Crystal & Space group & System & Theory & Remark & E$_{form}$ [eV per atom] \\
\hline
Cu4Zn2SiGeSe4Te4 & Amm2 & - & BLYP+D3(BJ) & doubtful: it includes the strain energy of another functional's geometry & -0.08 \\
HfSnPt2S8 & P2/m & - & rev-vdW-DF2 & - & -0.77 \\
cesium hexafluorobromate & R$\bar{3}$m & - & optB88-vdW & - & -1.76 \\
RuFeP2 & P21/m & - & PET-OMat-S (machine-learned potential) & - & -0.57 \\
InBr$_{2}$I & P6$_{3}$/mmc & - & SevenNet-l3i5 (machine-learned potential) & doubtful: it relaxed to a cell whose proportions differ from the given one's by over 8% & -0.49 \\
ZrPd2In5 & I4/mmm & - & PET-OMat-S (machine-learned potential) & - & -0.37 \\
ordered Al$_{0.5}$Ga$_{0.5}$N & P3m1 & P3m1 ordered phase, 12% dissimilar pairs & r2SCAN+D3(BJ) & doubtful: it includes the strain energy of another functional's geometry & -1.22 \\
CdGeTe$_{2}$ & P4/mmm & - & PET-OMAD-S (machine-learned potential) & - & -0.18 \\
Zn$_{2}$GeTe$_{4}$ & I$\bar{4}$2m & - & r²SCAN & - & -0.33 \\
ordered HgGe$_{0.5}$Si$_{0.5}$P$_{2}$ & I$\bar{4}$ & - & r²SCAN & - & -0.06 \\
PtTeSe$_{4}$ & C2/m & - & rVV10 & - & -0.12 \\
Y$_{2}$Cu$_{4}$Pb$_{5}$ & I4/mmm & - & HSE06 & - & -0.18 \\